First-principles data

1. monoclinic KTlS₅ in Cm, no. 8: DFT (r2SCAN) mean bond length between the K site and its 10 nearest neighbours 3.507 Å